{"compound": "extra Sb atom in OSG (SiCOH) in which one quarter of the bridges are CH2", "system": "0 charge state, average over supercells", "method": "r²SCAN+rVV10 on r²SCAN geometries", "remark": "not checked against measurements; the glass is a bond-switching model; a lower path may be missing; an electronic state is unsure", "energy barrier to migrate 10 Å from the most stable site [eV]": 2.02}
{"compound": "reaction Mo(N(CH3)2)4(g) + 2/3 Si3H8(g) → MoSi2(s) + 4 HN(CH3)2(g) + 2/3 H2(g)", "method": "RPBE//rev-vdW-DF2", "remark": "this method missed its lab check, putting depositions too far uphill", "electronic reaction energy ΔE_r [eV]": -3.70, "thermodynamic driving force as ΔG of reaction at 200 °C, each gas at 1 bar [eV]": -5.23, "thermodynamic driving force as ΔG of reaction at 300 °C, each gas at 1 bar [eV]": -5.60, "thermodynamic driving force as ΔG of reaction at 400 °C, each gas at 1 bar [eV]": -5.97}
{"compound": "fcc Ir(111) under a monolayer of hexagonal BN", "system": "surface unit cell of area 102 Å²", "method": "PBEsol+SOC + Boltzmann transport", "remark": "the same calculation in r2SCAN missed its lab check", "non-specularity 1 − p of electron scattering (0 if specular)": 0.500, "Δρ·d per surface, thick-film limit [μΩ cm nm]": 3.12}
{"compound": "aqueous reaction with reactants SiF2(GeH3)2 and H2O and products SiF2(OH)(GeH3) and GeH4", "system": "undissociated species, c = 1 mol/L, pure H2O as implicit solvent only", "method": "LC-ωPBE-D3(BJ)/SMD//B3LYP-D4", "remark": "checked against only a few measurements", "Gibbs free energy change for the reaction at 25 °C [kJ/mol]": -105.5}
{"compound": "wurtzite CoO(0001) with 5.7 bridging OH per nm² (a model of native cobalt oxide)", "system": "reaction [C4H9S]* + MoCl5 → Cl* + [C4H9S]MoCl4 at a full inhibitor layer of butanethiol (bound by BuSH + OH* → C4H9S* + H2O; 5.7 per nm²), less one molecule per cell,, simulation cell cross-section 1.40 nm²", "method": "r²SCAN+rVV10", "remark": "not checked against measurements; from a constrained structure, not a true saddle; its electronic state is in doubt; the top may be a constrained point on the way into the layer", "transition-state energy referenced to the reactants at infinite separation [eV]": -0.04}
{"compound": "RhF6 adsorbed on Rh(111)", "method": "optB88-vdW//rev-vdW-DF2", "remark": "the same calculation in rev-vdW-DF2 missed its lab check", "adsorbate binding energy (negative = attractive) [eV]": -4.31, "formation energy E_f with respect to solid rhodium and gaseous HF and H2 [eV]": 2.63}
{"compound": "gaseous AsOF2", "system": "name: difluorooxoarsenic", "method": "binary-encounter-Bethe (BEB) theory on Hartree-Fock orbitals with an ωB97M-V threshold", "remark": "not checked against measurements; its ionization threshold is unsure", "electron-impact ionization rate constant (Maxwellian EEDF, T_e = 2 eV) [m³/s]": 3.1e-17, "electron-impact ionization rate constant (Maxwellian EEDF, T_e = 3 eV) [m³/s]": 3.6e-16, "electron-impact ionization rate constant (Maxwellian EEDF, T_e = 5 eV) [m³/s]": 3.4e-15, "electron-impact ionization rate constant (Maxwellian EEDF, T_e = 10 eV) [m³/s]": 2.5e-14}
{"compound": "H2PO4⁻-promoted Si–O bond hydrolysis of the SiO2 cluster model Si(OSiH3)2(OH)-OSiH3 in water", "system": "associative attack at 1 molar etchant, with 3 more water molecules included explicitly", "method": "ωB97M-V/SMD//B3LYP-D4", "remark": "this method missed its lab check", "relative Gibbs energy of the pre-reactive complex (25 °C, separated reactants as zero) [kJ/mol]": 16.3, "relative Gibbs energy of TS1 (Si-O formation, 25 °C, separated reactants taken as zero) [kJ/mol]": 58.8, "ΔG for forming the first intermediate, an adduct, from the separate reactants at 25 °C [kJ/mol]": 56.1, "Gibbs energy ΔG of transition state 2 (transfer of hydrogen) relative to the infinitely separated reactants at 25 °C [kJ/mol]": 57.8, "ΔG(separated reactants → adduct Int2) at 25 °C [kJ/mol]": 50.6, "Gibbs energy of the third reaction intermediate (adduct) minus the summed Gibbs energies of the individual reactants at 25 °C [kJ/mol]": 57.4}
{"compound": "Al2O3", "space_group": "R-3c", "system": "corundum-type structure, in biaxial tension in (10-10), equal strains in the plane, free along its normal", "method": "r²SCAN", "remark": "past the first instability in r2SCAN", "length of the most stretched Al–O bond at 9.4% biaxial strain [Å]": 2.211, "length of the most stretched Al–O bond at 9.8% biaxial strain [Å]": 2.229, "length of the most stretched Al–O bond at 10% biaxial strain [Å]": 2.247, "length of the most stretched Al–O bond at 10.2% biaxial strain [Å]": 2.280, "length of the most stretched Al–O bond at 10.5% biaxial strain [Å]": 2.345, "length of the most stretched Al–O bond at 11% biaxial strain [Å]": 2.492}
{"compound": "amorphous In-Ga-Zn oxide (In:Ga:Zn = 1:3:6)", "system": "O atom (bonded to 1 In and 2 Zn; 3.71 Å from the defect) at interstitial H (charge +1; as a hydroxyl; nearest metals Ga at 2.4 Å, Zn at 2.6 Å, Zn at 2.7 Å, Zn at 2.8 Å and Ga at 3.2 Å)", "method": "LAK on r²SCAN geometries", "remark": "such values missed their lab check; a learned potential made the glass", "nuclear quadrupole coupling constant C_Q of ¹⁷O [MHz]": 3.65}
{"compound": "monolayer SnSe in the SnS structure", "system": "with +4% biaxial strain applied, after relaxing an initially polar structure", "method": "PBEsol", "remark": "not checked against measurements", "E_v vs. top-surface vacuum level [eV]": -4.722, "conduction band edge with respect to the vacuum level above the slab [eV]": -3.705}
{"compound": "hcp-Ru STGB (10-13)[1-210] with Cl solute", "system": "solute coverage of one atom per 0.67 nm²", "method": "PBEsol", "remark": "only its sign in r2SCAN was checked against measurements", "Rice-Wang change in work of separation per solute atom, solute at its most stable site on either fracture surface (negative if embrittling) [eV]": -4.93}
{"compound": "copper", "space_group": "Fm-3m, #225", "system": "cleavage fracture on a (111) plane decorated with Sc_Cu substitutional defects, 4.52 Sc atoms/nm² (1 per 4 primitive surface cells), charge-neutral supercell, cleaved between atomic layers 2.06 Å apart", "method": "r²SCAN+rVV10 on r²SCAN geometries", "remark": "the same calculation in r2SCAN missed its lab check", "change in relaxed cleavage energy per scandium atom (energy of segregation from the crystal to the cleaved surface, negative means embrittlement) [eV]": -0.96, "relative change in relaxed W_sep vs. the pure crystal [%]": -18.6}
{"compound": "bare Si(001)-2×1", "system": "band of the Ge-Si stretch of SiH2 bonded to C and Ge (one mode per cell) at the reacting site after the step SiH3CH3(g) → SiH2CH3* + H* (at neighbouring atoms of two dimers in one row (bare Si and bare Ge)), supercell cross-section 2.4 nm²", "method": "PBEsol", "remark": "the product may have lower forms", "harm. freq. [1/cm]": 339}
{"compound": "gas-phase dissociative electron attachment e⁻ + SiH2Ph → SiH2 + Ph⁻", "method": "B2GP-PLYP-D3(BJ)//ωB97X-D3(BJ)", "remark": "not checked against measurements", "reaction threshold energy from thermochemistry at 0 K [eV]": 2.28}
{"compound": "SiO2(101) (α-cristobalite, single SiOH: 4.9 nm⁻²)", "system": "C atom (in C4H13N2Sn; bonded to 3 H and N; one of 4 alike) of the adsorbed product of the step O-Sn(NMe2)3* → O-SnH(NMe2)2* + MeN=CH2 (earlier: Sn(NMe2)4 binds at O-H and loses NMe2 as HNMe2), adsorbed at an areal density of 0.61/nm²", "method": "r²SCAN ΔSCF on r²SCAN+rVV10 geometries", "remark": "not checked against measurements; the product may have lower forms", "ΔE_B(C 1s) vs. gas-phase Sn[N(CH3)2]4 (C bonded to 3 H and N) [eV]": 0.65, "initial-state C 1s binding-energy shift vs. C bound to 3 H and N in gas-phase TDMASn [eV]": 1.18, "final-state (screening) part of the C 1s shift (relative to C bonded to 3 H and N in gaseous Sn(NMe2)4) [eV]": -0.53}